First-principles data

* Al$_{2}$B$_{4}$N$_{5}$P (P3m1): LDA (remark: doubtful: the k-mesh, or the interpolation on it, may be too coarse) DOS near E$_{F}$ (about ±0.4 eV) 0.167 states/eV per atom
* Cd$_{3}$Mg$_{5}$S$_{8}$ (P$\bar{4}$), uniaxial strain ε = +0.5% along [100]: PBEsol E$_{strain}$ 0.042 meV/atom, axial stress under uniaxial loading (tensile positive) 0.142 GPa
* Pt$_{2}$HfSSe$_{5}$, freestanding sheet, uniaxially strained by +2% along a shortest lattice vector, transverse dimensions unchanged: PW91 (remark: doubtful) ionization energy 5.66 eV
* rocksalt hafnium carbide (Fm$\bar{3}$m), +1% (001) biaxial strain: PBE V/N 12.7 Å³/atom
* InBiS$_{2}$Te (Imm2): PBE V/N 39.2 Å³/atom
* Sn$_{2}$PdAu (P$\bar{3}$m1): LDA formation energy -0.40 eV per atom
* MgO (Fm-3m): PET-OMAD-S (machine-learned potential) VRH shear modulus G 126.8 GPa, Young's modulus E in the Hill approximation 302.3 GPa, second-order elastic constant C$_{11}$ 296.0 GPa, second-order elastic constant C$_{12}$ 97.24 GPa, second-order elastic constant C$_{44}$ 149.3 GPa [measured: shear modulus 130.8 GPa, Young's modulus 315 GPa (ceramic, 293 K), C11 294 GPa (periclase, single crystal, 298 K, adiabatic), C12 95.36 GPa (single crystal, 298 K), C44 155.8 GPa (cubic, single crystal, 298 K)]
* MnAl2O4 spinel (Fd-3m): r2SCAN (remark: not the ground state) net spin moment 0.71 Bohr magnetons per atom
* zirconium nitride (P6$_{3}$/mmc): r2SCAN DOS near E$_{F}$ (about ±0.2 eV) 0.327 states/eV per atom
* Ga$_{2}$Al$_{7}$P$_{3}$As$_{6}$ (Cm), uniaxial ε_[100] = -4.5%, ε$_{⊥}$ = 0: PBEsol conduction-band effective mass 0.32 mₑ
* zincblende tungsten carbide: PBEsol DOS near E$_{F}$ (about ±0.2 eV) 0.484 states/eV per atom, mean Fermi velocity ⟨v$_{F}$⟩ 4.698 10⁵ m/s
* R8 germanium (R$\bar{3}$): PBE cell length a 10.01 Å, c-axis length 5.968 Å, crystal density 5.590 g cm⁻³, average nearest-neighbor distance 2.510 Å [measured: Ge (cubic, Fd-3m): density 5.323 g/cm³ (298 K)]